a-InGaZnO4, O atom (bonded to 1 In, 2 Ga and 1 Zn; 3.65 Å from the defect) at an O vacancy holding two H (charge +2; as one H on metal and a hydroxyl; the missing O was bonded to 1 Ga and 3 Zn; nearest metals Zn at 1.8 Å, Zn at 1.9 Å, Zn at 2.7 Å, Ga at 3.1 Å and In at 3.4 Å) by DFT (r2SCAN) (remark: such values missed their lab check; a learned potential made the glass) → electric quadrupole coupling constant C_Q of the O-17 nucleus 3.11 MHz, EFG tensor asymmetry 0.29
α-cristobalite SiO2(101) with 4.9 single silanols per nm², reaction O-Si(SiCl3)Cl2* + H → O-Si(SiCl3)Cl* + HCl (ligand's removal by a hydrogen atom; following O-H* + Si2Cl6 → O-Si(SiCl3)Cl2* + HCl; the grafted Si is bonded to one O of the surface; SiCl3 = trichlorosilyl), 1.63 nm² cell by ωB97M-V//r²SCAN+rVV10 (remark: not checked against measurements) → surface reaction barrier from the adsorbed reactant, E_act 0.81 eV, saddle-point energy relative to the separated reactants 0.85 eV, reverse activation energy from the adsorbed products 0.85 eV, energetic span of the reaction path, desorption included (largest rise from any state to a later one) 0.85 eV